First-principles data

At the r2SCAN+rVV10 level, the (100) surface of Ba2NiScSbO3 (P4/nmm) (no spin) (remark: perhaps lowered by a distortion) shows a specific surface energy of 0.93 J/m^2. At the r2SCAN+rVV10 level, the (101) surface of Rb2In2Te3Se (Fmm2) shows a specific surface energy of 0.30 J/m^2. At the r²SCAN level, the (10-17) surface of NaRhS₂ (R-3m, no. 166) shows a specific surface energy of 0.69 J/m^2. According to r²SCAN, the (111) surface of BaCa₇Mn₁₅BeP₁₆ (Cm, no. 8) (remark: may be polar) has a specific surface energy of 1.03 J/m^2. At the r²SCAN level, the (101) surface of ZnSiN₂ (P-42c, no. 112) shows a specific surface energy of 2.68 J/m^2. According to r2SCAN+rVV10, the (0001) surface of RbNbSeS (P6₃mc, no. 186) (remark: may be polar) has a specific surface energy of 0.55 J/m^2. According to r²SCAN, the (101) surface of MgZnAs₄ (P222₁, no. 17) has a specific surface energy of 0.59 J/m^2. At the r2SCAN+rVV10 level, the (110) surface of orthorhombic SiS₂ shows a specific surface energy of 0.11 J/m^2. At the r²SCAN level, the (011) surface of Zn₂₃Cr₇HfGeN₃₂ (Cm, no. 8) (spin-paired calculation) shows a specific surface energy of 1.08 J/m^2. According to r²SCAN, the (112) surface of ScMgFe2Ir4 (P4/mmm) has a specific surface energy of 2.17 J/m^2. At the LDA level, the (01-12) surface of CsSc₂S₃ (P-3m1, no. 164) shows a specific surface energy of 0.50 J/m^2. According to r²SCAN, the (0001) surface of Ta₃C (P6₃/mmc, no. 194) has a specific surface energy of 2.72 J/m^2. At the r²SCAN level, the (01-12) surface of AlTaN2 (P3m1) shows a specific surface energy of 1.97 J/m^2. At the PBEsol level, the (211) surface of Heusler Pd₂HfSn (Fm-3m, no. 225) shows a specific surface energy of 1.60 J/m^2. At the r²SCAN level, the (10-10) surface of hexagonal MnAs shows a specific surface energy of 0.88 J/m^2. According to r2SCAN+rVV10, the (10-10) surface of ScGaS₃ (P31c, no. 159) has a specific surface energy of 0.88 J/m^2.